the gas-phase ligand exchange NbF5 + SiH2Cl2 → NbClF4 + SiH2ClF by PW6B95-D3(BJ)//ωB97X-D3(BJ) (remark: not checked against measurements) → ΔHr(T = 298 K) -18.3 kJ mol⁻¹